Computed values

Within r2SCAN, the O–Y complex (O$_{\mathrm{i}}$–Y$_{\mathrm{Al}}$) in α-aluminum(III) oxide (charge state 0) (remark: such values missed their lab check) is found to have an initial-state O 1s binding-energy shift from the perfect crystal (one atom 1.2 Å from the defect's centre) of 1.25 eV, an initial-state O 1s binding-energy shift from the perfect crystal (one atom 1.8 Å from the defect's centre) of -0.57 eV, an initial-state O 1s binding-energy shift from the perfect crystal (one atom 2.0 Å from the defect's centre) of -0.46 eV, an initial-state O 1s binding-energy shift from the perfect crystal (one atom 2.1 Å from the defect's centre) of -0.21 eV, an initial-state O 1s binding-energy shift from the perfect crystal (one atom 2.2 Å from the defect's centre) of 2.46 eV and an initial-state O 1s binding-energy shift from the perfect crystal (one atom 2.6 Å from the defect's centre) of 0.19 eV.
The Si–Cl complex (Si$_{\mathrm{Zr}}$–Cl$_{\mathrm{O}}$) in monoclinic zirconium(IV) oxide (q = -1, 3-fold coordinated O site, host O–Zr bond lengths 2.05–2.16 Å) was studied in r2SCAN (remark: such values missed their lab check), where its initial-state O 1s binding-energy shift from the perfect crystal (one atom 1.9 Å from the defect's centre) equals 0.36 eV, its initial-state O 1s binding-energy shift from the perfect crystal (one atom 2.4 Å from the defect's centre) equals 0.33 eV, its initial-state O 1s binding-energy shift from the perfect crystal (one atom 2.5 Å from the defect's centre) equals -0.71 eV, its initial-state O 1s binding-energy shift from the perfect crystal (one atom 3.0 Å from the defect's centre, the lower in value of 2 sorts there) equals -0.94 eV, its initial-state O 1s binding-energy shift from the perfect crystal (one atom 3.0 Å from the defect's centre, the higher in value of 2 sorts there) equals -0.65 eV and its initial-state O 1s binding-energy shift from the perfect crystal (one atom 3.1 Å from the defect's centre) equals 0.80 eV.